Computed values

Formula, Symmetry, Method, Enthalpy of formation [eV per atom]
Ba4CaGe, "Cm, No. 8", DFT-r2SCAN, -0.24
Ga2SiS5, "P4_2/m, No. 84", r²SCAN+rVV10, -0.77
Ni4AlPSe4, "P-3m1, No. 164", r²SCAN+rVV10, -0.54
AlTiMo3N6, "P6_322, No. 182", DFT-PBEsol, -1.01
Nd2Tb4O8(O2), "C2/c, No. 15", DFT-r2SCAN, -3.46
Rh3V2O10, "P2_1/c, No. 14", DFT-r2SCAN, -1.60
Y2Ir3In, "R-3m, No. 166", DFT-r2SCAN, -0.71
Fe2ZnAl, "I4/mmm, No. 139", DFT-r2SCAN, -0.14